Calculated properties

Formula & Space group & System & Method & Average DOS within approximately ±0.4 eV of the Fermi level [states/eV per atom] \\
\hline
V2GaC & P63/mmc, hexagonal & Nb-for-Ga substitution, 1 out of 8 & HLE17 & 0.671 \\